First-principles data

Compound & Symmetry & Case & Theory & Remark & Result \\
\hline
silicon (001) (clean, 2x1 reconstruction) & - & band of the bend of GeH bonded to B, Ge and two Si (2 modes per cell) at the reacting site after the step BH3(g) → BH2* + H* (at the two atoms of one dimer (bare Ge and bare Ge)), simulation cell of 2.4 nm² & PBEsol & the product may have lower forms & intensity-weighted average harmonic wavenumber 518 1/cm \\
β-Si$_{3}$N$_{4}$(0001) functionalized with NH$_{2}$ at 6.0/nm² and NH at 6.0/nm² & - & band of the twist of NH2 bonded to two Si (one mode per cell) at the reacting site after the step N-MoCl4* + NH3 → N-MoCl3(NH2)* + HCl (earlier: MoCl5 binds at N-H and loses Cl as HCl; one surface proton had also moved), simulation cell of 1.5 nm² & PBEsol & such values missed their lab check in r2SCAN+rVV10; the product may have lower forms & harmonic wavenumber 1141 1/cm \\
OH-terminated amorphous SiO$_{2}$ (4.1 OH nm⁻²) & - & band of the C-H stretch of CH2 bonded to C and N (the higher in wavenumber of 2 such; one mode per cell) at the reacting site after the step O-H* + O-Hf(NEtMe)3* → (O)2Hf(NEtMe)2* + HNEtMe (earlier: Hf(NEtMe)4 binds at O-H and loses NEtMe as HNEtMe), simulation cell of 1.5 nm² & r²SCAN+rVV10 & such values missed their lab check in r2SCAN+rVV10; one small patch, and a learned potential made the glass; the product may have lower forms & harmonic wavenumber 3045 1/cm; anharmonic wavenumber ν̃_anh (Morse approximation) 2913 1/cm; harmonic wavenumber ν̃ of the deuterated analogue (D instead of H) 2252 1/cm \\
4H-SiC & - & interstitial O next to a B atom occupying a C lattice site, 4H polytype, charge +1, Cs symmetry, local vibrational mode: the highest of 4, mainly a stretch of O-B & PBEsol at r²SCAN's lattice & - & harmonic wavenumber 1206 1/cm \\
zinc-blende GaAs & F-43m & Be on Ga's site next to interstitial H, charge 0, C3v symmetry, local vibrational mode: the 3rd highest of 4, a bend or wag of H across its bonds to As and Be, 2-fold degenerate & r²SCAN & less sure, as it changed much in a smaller cell & harmonic wavenumber 377 1/cm \\
zinc-blende SiGe & - & interstitial B, an ordered alloy, charge -1, Cs symmetry, local vibrational mode: the 3rd highest of 5 found about its light atoms & PBEsol at r²SCAN's lattice & the defect has a further local mode, which wasn't calculated; may depend on the cell's size and k-points & harmonic wavenumber 490 1/cm \\
theta-Al$_{2}$O$_{3}$ & - & interstitial H next to interstitial H, charge 0, Cs symmetry, local vibrational mode: the highest of 5, mainly a stretch of H-H & RPBE at r²SCAN's lattice & - & harmonic wavenumber 4308 1/cm \\
monoclinic HfO$_{2}$ & - & Ti atom occupying a Hf lattice site next to a Si atom occupying a Hf lattice site, charge 0, C1 symmetry, local vibrational mode: the highest of 2, mainly a stretch of O-Si & RPBE at r²SCAN's lattice & its lab check passed, but had no case like this & harmonic wavenumber 905 1/cm \\
wurtzite ZnO & P63mc & S on O's site next to interstitial H, charge +1, Cs symmetry, local vibrational mode: the 2nd highest of 4 found about its light atoms, a bend or wag of H across its bond to O & RPBE at r²SCAN's lattice & further local modes may be missing & harmonic wavenumber 899 1/cm \\
AlN(10-10) with all Al on-top sites singly occupied by NH$_{2}$ and all N on-top sites by H & - & band of the Al-N stretch of NH2 bonded to Al (mixed with the motion of the slab's own bonds; one mode per cell), simulation cell of 0.9 nm² & rev-vdW-DF2 & - & harmonic wavenumber 746 1/cm \\
H/Ge(110) (H-capped everywhere but the reacting site) & - & gain peak (mostly the antisymmetric C-H stretch of CH3 bonded to Si) in the infrared difference spectrum (after less before, reacting groups only, field normal to the surface, 20 cm-1 line width) of the step SiH3CH3(g) → SiH2CH3* + H* (at two bonded surface atoms (bare Ge and bare Ge)), simulation cell of 1.4 nm² & r²SCAN+rVV10 & the product may have lower forms & harmonic wavenumber 3102 1/cm \\
C-type Y$_{2}$O$_{3}$ & - & interstitial H, charge +1, C1 symmetry, local vibrational mode: the 3rd highest of 3, a bend or wag of H across its bond to O & RPBE at r²SCAN's lattice & - & harmonic wavenumber 841 1/cm \\
OH-terminated amorphous InGaZnO$_{4}$ (6.9 OH nm⁻²) & - & band of the bend of OH bonded to Ga and In (the highest in wavenumber of 3 such; one mode per cell), simulation cell of 1.2 nm² & r²SCAN+rVV10 & such values missed their lab check in r2SCAN+rVV10; one small patch, and a learned potential made the glass & harmonic wavenumber 1053 1/cm; harmonic wavenumber ν̃ of the deuterated analogue (D instead of H) 779 1/cm \\
rutile SnO$_{2}$ & - & interstitial H next to an In atom occupying a Sn lattice site, charge 0, C1 symmetry, local vibrational mode: the highest of 3, mainly a stretch of O-H & RPBE at r²SCAN's lattice & - & harmonic wavenumber 3190 1/cm \\
gaseous InHBr⁻ & - & singlet, anion of: bromohydridoindium & ωB97X-D3(BJ) & - & harmonic vibrational wavenumber (mode 1 of 3, in increasing order) 162 1/cm; harmonic vibrational wavenumber (mode 2 of 3, in increasing order) 482 1/cm; harmonic vibrational wavenumber (mode 3 of 3, in increasing order) 1286 1/cm \\
otherwise H-covered Si0.25Ge0.75(001)-2×1 & - & gain peak (mostly the symmetric Ge-H stretch of GeH3 bonded to Si) in the infrared difference spectrum (after less before, reacting groups only, field normal to the surface, 20 cm-1 line width) of the step Ge2H6(g) → GeH3* + GeH3* (at the two atoms of one dimer (bare Si and bare Si)), 2.5 nm² cell & r²SCAN+rVV10 & the product may have lower forms & harmonic wavenumber 2119 1/cm \\